DFT results

formula  symmetry  system  method  remark  result
dissociative electron capture by gaseous ZnClI to give ZnCl + I⁻  -  -  r²SCAN-D4//ωB97X-D3(BJ)  not checked against measurements  0 K thermochemical threshold energy 0.23 eV
Rh  Fm-3m  interstitial P atom, in equilibrium with P2 at 1 bar, compound phases excluded  r²SCAN+rVV10 on rescaled r²SCAN geometries  not checked against measurements  base-10 logarithm of the solid solubility of phosphorus at 100 °C in atoms per matrix atom -2.0; base-10 logarithm of the solid solubility of phosphorus at 400 °C in atoms per matrix atom -3.4; base-10 logarithm of the solid solubility of phosphorus at 800 °C in atoms per matrix atom -4.0
p(2×1)-O/Mo(110) (0.5 ML, threefold hollow)  -  Ga atom (bonded to 3 C, and to O of the surface) of intact adsorbed GaEt3, at a coverage of 0.89/nm²  RPBE ΔSCF on r²SCAN+rVV10 geometries  its lab check passed, but had no case like this; its calibration, in a metal, may not carry over; at best metastable, as a reacted form is lower  Ga 2p3/2 core-level binding energy (CLBE, Fermi-level reference, aligned to one measured peak) 1115.79 eV
β-Si3N4(0001) with 6.0 F and 6.0 NH per nm², after adsorbing 5.3 HF per nm²  -  1.50 nm² cell  r²SCAN+rVV10  a rebuilt layer, which a real surface needn't reach  avg. Bader partial charge, added H on 1 N 0.46 e; mean H-N bond length for added hydrogen bonded to 1 N 1.035 Å